At the GW (G0W0 from HSE06) level, InAsTe3 (P21/m) shows a computed Eg^dir of 0.54 eV, a spectral weight of the quasiparticle peak at the VBM of 0.76 and a quasiparticle weight at the conduction band minimum of 0.78.
According to DFT-HSE06, Ga2SnTe (I-42d) has a computed Eg^dir of 0.70 eV, a computed SOC-corrected band gap of 0.50 eV and a computed direct band gap with SOC of 0.50 eV.
According to DFT-HSE06, RbAg3GeS4 (P2_1/m) has a computed Eg^dir of 2.31 eV and a computed SOC-corrected band gap of 2.26 eV.
According to DFT-HSE06, RbMn2Cl5 (Cmcm) has a computed Eg^dir of 5.18 eV.
According to DFT-HSE06, PbZrBr6 (C2/m) has a computed Eg^dir of 3.29 eV, a computed SOC-corrected band gap of 3.00 eV and a computed direct band gap with SOC of 3.00 eV.
At the DFT-HSE06 level, C20H14N2 (P-1) shows a computed Eg^dir of 3.72 eV and a computed SOC-corrected band gap of 3.71 eV.
At the DFT-HSE06 level, BaAgCdCl6 (C2) shows a computed Eg^dir of 1.70 eV.
According to DFT-HSE06, BaMg(CO3)2 (R-3c) has a computed Eg^dir of 6.28 eV and a computed SOC-corrected band gap of 6.29 eV.